DFT results

Na3BO3 in P21/c, electrons by r2SCAN with spin–orbit coupling → Seebeck coefficient at 600 K (doping 1e+18 per cm³) -498 μV/K, Seebeck coefficient at 600 K (doping 1e+19 per cm³) -302 μV/K, Seebeck coefficient at 600 K (doping 1e+20 per cm³) -127 μV/K
wurtzite aluminum phosphide, conduction electrons by r2SCAN with spin–orbit coupling → Seebeck coefficient at 600 K (doping 1e+18 per cm³) -631 μV/K, Seebeck coefficient at 600 K (doping 1e+19 per cm³) -434 μV/K, Seebeck coefficient at 600 K (doping 1e+20 per cm³) -249 μV/K, Seebeck coefficient at 600 K (doping 1e+21 per cm³) -108 μV/K